Computed values

With PET-MAD-S 1.6 (machine-learned potential), we obtain for GeSi2N4 [Pm] (-0.8% biaxial strain in the (001) plane) an energy relative to the unstrained cell of 1.778 meV/atom and a mean in-plane stress, positive in tension of -3.337 GPa.
With rigid-ion Morse (force field), we obtain for ordered Ge0.25Si0.75O2 [Pmmm] (-0.5% uniaxial strain along [001]) an energy relative to the unstrained cell of 0.298 meV/atom and a uniaxial stress, positive in tension of -2.236 GPa.